First-principles data

At the CCSD(T) with measured sublimation enthalpies and rev-vdW-DF2's formation energy of the solid level, the reaction 3 Al(CH3CH(CH2)CH3)3(g) + 2 NiCp(NO)(g) → Ni2Al3(s) + 2 CpH(g) + 9 CH3C(CH2)CH3(g) + 7/2 H2(g) + 2 NO(g) shows a reaction enthalpy at 298 K of 4.21 eV. According to ωB97M-V with measured sublimation enthalpies, the reaction Ni(tmeda)Cl2(g) + 4/21 O3(g) → Ni(s) + 6/7 tmeda(g) + 2/7 HCN(g) + 4/7 CO(g) + 2 HCl(g) (tmeda: tetramethylethylenediamine) (remark: this method missed its lab check) has a reaction enthalpy at 298 K of 0.65 eV. At the CCSD(T) with measured sublimation enthalpies and rev-vdW-DF2's formation energy of the solid level, the reaction Ti(CH3)Cl3(g) + Si2H6(g) → TiSi2(s) + H2(g) + CH4(g) + 3 HCl(g) shows a reaction enthalpy at 298 K of 0.16 eV. At the CCSD(T) with measured sublimation enthalpies and rev-vdW-DF2's formation energy of the solid level, the reaction ScCp3(g) + 1/2 Si2H6(g) → ScSi(s) + 3 CpH(g) shows a reaction enthalpy at 298 K of 1.56 eV. According to ωB97M-V with measured sublimation enthalpies, the reaction Al(CH3CH(CH2)CH3)3(g) + 1/2 [CoCl2]2(g) → Co(s) + Al(CH3CH(CH2)CH3)Cl2(g) + 2 CH3C(CH2)CH3(g) + H2(g) (remark: this method missed its lab check) has a reaction enthalpy at 298 K of -1.18 eV. According to CCSD(T) with measured sublimation enthalpies and rev-vdW-DF2's formation energy of the solid, the reaction 2 Ru(Me-amd)2(CO)2(g) + 3 SiH3N(CH3)2(g) → Ru2Si3(s) + 4 CH3NCCH2(g) + 3 CH3NCH2(g) + 4 HCN(g) + 4 CO(g) + 12 H2(g) (Me-amd: N,N'-dimethylacetamidinate) has a reaction enthalpy at 298 K of 14.39 eV. At the ωB97M-V with measured sublimation enthalpies and rev-vdW-DF2's formation energy of the solid level, the reaction Sc(Me-amd)Cp2(g) + 25/4 [AlH(CH3)2]2(g) → Al3Sc(s) + 2 AlCp(g) + 15/2 Al(CH3)3(g) + C2H4(g) + 2 HCN(g) + 13/2 H2(g) + 5/2 CH4(g) (Me-amd: N,N'-dimethylacetamidinate) (remark: this method missed its lab check) shows a reaction enthalpy at 298 K of 9.40 eV. According to ωB97M-V with measured sublimation enthalpies and rev-vdW-DF2's formation energy of the solid, the reaction Ni(PF3)4(g) + 2 SiH2I2(g) → NiSi(s) + SiI4(g) + 4 PF3(g) + 2 H2(g) (remark: this method missed its lab check) has a reaction enthalpy at 298 K of -0.10 eV. According to ωB97M-V with measured sublimation enthalpies, the reaction Ir(CH2CHCHCH2)Cp(g) + 1/2 CH3CH2OH(g) → Ir(s) + CpH(g) + CH2CHCHCH2(g) + 1/2 CH3CHO(g) (remark: this method missed its lab check) has a reaction enthalpy at 298 K of 0.12 eV. At the ωB97M(2) with measured sublimation enthalpies and rev-vdW-DF2's formation energy of the solid level, the reaction Ni(iPr-amd)2(g) + 6 SiH2I2(g) → NiSi2(s) + 2 CH3CH(CH3)NC(CH3)NC(CH3)CH3(g) + 4 SiHI3(g) + 5 H2(g) (iPr-amd: N,N'-diisopropylacetamidinate) (remark: the same calculation in ωB97M-V missed its lab check) shows a reaction enthalpy at 298 K of -0.53 eV. According to ωB97M-V with measured sublimation enthalpies and rev-vdW-DF2's formation energy of the solid, the reaction Ti(N(CH3)2)3Cp(g) + 13 AlH(CH3)2(g) → Al3Ti(s) + Al(CH3)2Cp(g) + 9 Al(CH3)3(g) + 3 HCN(g) + 19/2 H2(g) (remark: this method missed its lab check) has a reaction enthalpy at 298 K of -1.24 eV. According to CCSD(T) with measured sublimation enthalpies, the reaction Mo(C6H6)2(g) + 10 O3(g) → Mo(s) + 12 CO2(g) + 6 H2O(g) has a reaction enthalpy at 298 K of -82.67 eV.